Compound	Case	Functional	Remark	d_NN(Mn–P) at q = +1 [Å]	Mn off-site displacement, q = +1 [Å]
zinc blende BP	Mn_{B} defect	DFT (r2SCAN)	this charge state isn't settled	2.19	0.03